Calculated properties

MgHN(110) slab in Ama2, #40, t_film = 5.3 Å by DFT-PBEsol → surface energy per unit area 1.04 J/m2
CsZnBr3 in C2/m, (001) surface, 11.6 Å film by DFT-HSE06 → surface energy per unit area 0.05 J/m2